Compound & Space group & Theory & Net magnetic moment [μB per atom] \\
\hline
garnet-type Ca$_{3}$Fe$_{2}$Ge$_{3}$O$_{12}$ & - & r2SCAN+U & 0.00 \\
Rb$_{2}$NiSnF$_{6}$ & Fm$\bar{3}$m & r2SCAN+U & 0.00 \\
La$_{2}$MgIrO$_{6}$ & R$\bar{3}$ & r²SCAN & 0.10 \\
NbNi & R$\bar{3}$m & r²SCAN & 0.13 \\
PbAl3(BO3)4 & R32 & r²SCAN & 0.04 \\
K2InPuO6 & Fm-3m & r2SCAN+U & 0.00 \\
KCoP3O9 & P-6c2 & r2SCAN+U & 0.00 \\
CoTi$_{6}$N$_{4}$ & Cmcm & r²SCAN & 0.05 \\
KTl$_{4}$Np$_{3}$O$_{12}$ & Im$\bar{3}$m & r²SCAN & 0.00 \\
NaAuUTe$_{3}$ & Cmcm & r2SCAN+rVV10 & 0.00 \\
Mn$_{3}$CoAs$_{2}$ & P$\bar{4}$m2 & r²SCAN & 0.00 \\
Rb$_{2}$K$_{3}$WO$_{6}$ & C2/m & r²SCAN & 0.08 \\